First-principles data

When the reaction PtF6* + Zn* → PtF5* + ZnF* on Pt(111) is calculated with optB88-vdW//rev-vdW-DF2 (remark: the same calculation in rev-vdW-DF2 missed its lab check; a lower minimum lies just before the saddle; no saddle was found on the path; the top lies below the separated reactants or products), the energy of the proposed path's top above the separately adsorbed reactants is -0.30 eV.
We ran optB88-vdW//rev-vdW-DF2 on the reaction Al(CH3)3* + RuF5* → Al(CH3)3F* + RuF4* on Ru(0001) (remark: the same calculation in rev-vdW-DF2 missed its lab check; a lower path, on which other bonds change too, may exist; the barrier may be far too high, as the top wasn't joined to the reactant; no saddle, as the path falls straight to the products; further bonds break past the saddle) and found that its energy of the proposed path's top above the separately adsorbed reactants is 0.35 eV.
We ran r²SCAN+rVV10//rev-vdW-DF2 on the reaction HCOOH* + Cl* → HCOO* + HCl* on the Rh(100) surface (remark: the same calculation in rev-vdW-DF2 missed its lab check; freeing the products takes more than this barrier; probably too high; no saddle, and the path may rise further; a reactant or product has no intact minimum) and found that its energy of the proposed path's top above the separately adsorbed reactants is 1.12 eV.